Simulation summary

wurtzite-stannite copper cadmium germanium selenide by r2SCAN → V/N 23 Å³/atom
FrCrSe₂ (#166) by LAK (remark: doubtful: it includes the strain energy of another functional's geometry) → formation energy -0.9 eV/atom
CaPtP (#198) by HSE06 (remark: doubtful: it includes the strain energy of another functional's geometry) → formation energy -1.2 eV/atom
FeCo3Ni3 (R3m), (11-20) surface, 6.1 Å film by r2SCAN → vacuum work function 4.3 eV